Computed values

| Formula | Space group | Case | Theory | Remark | Result |
|---|---|---|---|---|---|
| h-BN | - | arsenic substituting for boron | r2SCAN+rVV10 | - | nearest-neighbour As–N distance, charge state +2 1.70 Å; distance of the As atom from the lattice site, charge +2 0.83 Å; nearest-neighbour As–N distance, charge state +1 1.76 Å; distance of the As atom from the lattice site, charge +1 0.76 Å; nearest-neighbour As–N distance, charge state 0 1.81 Å; distance of the As atom from the lattice site, charge 0 0.76 Å |
| Si2CN4 | #41 | arsenic substituting for silicon | DD-RSH-CAM | this charge state isn't settled | nearest-neighbour As–N distance, charge state +1 1.73 Å; distance of the As atom from the lattice site, charge +1 0.02 Å; nearest-neighbour As–N distance, charge state -1 1.88 Å; distance of the As atom from the lattice site, charge -1 0.30 Å; nearest-neighbour As–N distance, charge state -3 1.90 Å; distance of the As atom from the lattice site, charge -3 1.02 Å |
| YAl3N4 | #8 | arsenic substituting for aluminum, ordered-alloy cell, site 2a, N coordination number 4, mean interatomic distance to these N atoms 1.96 Å | DFT-r2SCAN | - | nearest-neighbour As–N distance, charge state -3 2.01 Å; distance of the As atom from the lattice site, charge -3 0.74 Å |
| Si2ON2 | Cmc21 | interstitial As | DFT-r2SCAN | - | nearest-neighbour As–N distance, charge state +3 2.12 Å; nearest-neighbour As–O distance, charge state +2 2.10 Å; nearest-neighbour As–O distance, charge state +1 2.21 Å; nearest-neighbour As–O distance, charge state 0 2.11 Å; nearest-neighbour As–O distance, charge state -1 2.15 Å; nearest-neighbour As–Si distance, charge state -3 2.21 Å |